First-principles data

| crystal | case | method | remark | result |
|---|---|---|---|---|
| bare monoclinic ZrO2(001) | etch step *Zr + *OH + HCl(g) → *Zr-Cl + H2O(g) (HCl turning OH into H2O; once the site has reacted with 1 HCl), 1.07 nm² cell | rev-vdW-DF2//r2SCAN+rVV10 | not checked against measurements; a higher saddle may lie on the way; a lower path may exist; includes a rearrangement after desorption; the reference surface relaxed to a lower form; the surface is metastable, as it has a lower form | overall activation energy (maximum energy rise from any state to any later state, desorption included) 0.44 eV |
| InMe3 adsorbed on Ge(110), with one H on each top Ge atom | 0.74 intact molecules per nm² | r2SCAN+rVV10 | - | minimum In-H distance between adsorbate In and surface H 2.33 angstrom |
| near-interface oxygen vacancy in a-SiO₂/a-InGaZnO₄, structural model 2 | a-InGaZnO₄ side of interface 1, d = 6.6 Å | HISS | one site in one model; shallow levels aren't counted; the defect moves or rebonds away from this site; a lower structure may be missing | stable charge q between the valence and conduction band edges of a-InGaZnO₄ 2 e |
| the aqueous reaction HF + Ge(OH)(OGeH3)3 → GeH3(OH) + GeF(OH)(OGeH3)2 | undissociated molecules at 1 mol/L in pure water, no explicit solvent | ωB97M-V/SMD//B3LYP-D4 | checked against only a few measurements; the continuum hydrates HF too weakly | reaction free energy at 25 °C -26.8 kJ mol⁻¹; electronic reaction energy -14.8 kJ mol⁻¹ |
| beta-gallia | calcium–vacancy defect pair (Ca_Ga–V_O), charge +2, spin 1/2, on the Ga site with 4 O at a mean 1.84 Å and the O site with 3 Ga at a mean 1.91 Å, about C1 symmetry, nucleus: Ga with 4 O at 1.82 to 1.85 Å, 3.33 Å from the atom with the most spin | PBEsol on HSE06 geometries | - | ⁶⁹Ga quadrupolar coupling constant CQ 17.3 MHz; ∫(ρ↑ − ρ↓) dV over the atom's Voronoi cell -0.001 electrons |
| amorphous GaZnO_x (Ga/Zn = 1/2) | Zn atom (bonded to 4 O; 3.94 Å from the defect) at an O vacancy (charge 0; the missing O was bonded to 3 Ga and 1 Zn; nearest metals Ga at 1.6 Å, Ga at 1.7 Å, Ga at 2.1 Å, Zn at 2.4 Å and Ga at 3.1 Å) | r²SCAN | not checked against measurements; a learned potential made the glass; with the core hole its sign may differ | initial-state Zn 1s core-level binding energy shift relative to the Zn average in the defect-free film 0.58 eV; initial-state Zn 1s core-level binding energy shift relative to the same atom in the defect-free structure -0.08 eV |
| shorted metal-ferroelectric-metal structure of Pca2_1 Hf₀.₅Zr₀.₅O₂(001) with W(110) as top and bottom electrodes | 8 cation planes thick, ordered alloy, bcc W strained to fit the film, abrupt single-domain model, polarization counted from cubic fluorite, with Ti in place of all the outermost cations at its top interface, polarized away from the top interface | PBEsol on r2SCAN+rVV10 geometries | not checked against measurements | internal electric field along the film normal (positive along the polarization) 1.3 MV/cm |
| substrate-free Hf₀.₅Zr₀.₅O₂ film with a thickness of 8 cation layers, cut parallel to the (101) plane of the polar Pca21 crystal | c as polar axis, alternating Hf and Zr planes, at -1.5% biaxial strain, positive face terminated by 1 OH⁻ and negative face by 1 H⁺ per cell of 36 Å² | one-shot HSE06 on r2SCAN+rVV10 orbitals and geometries | not checked against measurements; the bare film is only metastable | E_ads per charge pair put on the faces of the bare film by taking up H₂O (negative if favourable) -3.203 eV |